{"compound": "Rh4Sn3Pb5", "space_group": "P-43m", "method": "r2SCAN-L", "remark": "doubtful", "mixing enthalpy with respect to Fm-3m RhSn2 and Fm-3m RhPb2 [meV atom⁻¹]": 21.43}
{"compound": "Rh4Sn7Pb", "space_group": "P-43m", "method": "LDA (VWN)", "remark": "doubtful: it includes the strain energy of another functional's geometry", "mixing enthalpy with respect to Fm-3m RhSn2 and Fm-3m RhPb2 [meV atom⁻¹]": 5.634}